crystal & theory & result \\
\hline
TiC-gated HfO$_2$/SiO$_2$ bilayer (2.8 nm/0.4 nm) containing 3 cap-plane Ta along with 3 O-plane and 4 contact-plane vacancies & DFT-PBEsol & work of separation (WoS) 10.4 J/m2 \\
Y$_3$Si$_5$/Si (1/3 B in plane 2, doping 3 × 10²⁰ cm⁻³) & DFT-PBEsol & work of separation (WoS) 3.11 J/m2 \\
CoSi2 on Si, type B, 1/3 B in plane 1, doped to 2.5 × 10²⁰ cm⁻³ & PBE & work of separation (WoS) 2.65 J/m2; depth of the electron chemical potential in the slab's own bands 0.0018 eV; log10 of the p-type specific contact resistance -9.10 Ω cm² \\
TiN/HfO$_2$ (2.75 nm)/SiO$_2$ (0.4 nm) gate stack with 2 Al and 1 Sc in the cap plane, 3 vacancies in the oxygen plane and 4 vacancies in the contact plane & DFT-PBEsol & work of separation (WoS) 6.14 J/m2 \\
HfN-gated HfO$_2$/SiO$_2$ bilayer (1.8 nm/0.7 nm) containing 1 cap-plane Zr along with 3 O-plane and 4 contact-plane vacancies & DFT-PBE & work of separation (WoS) 8.01 J/m2 \\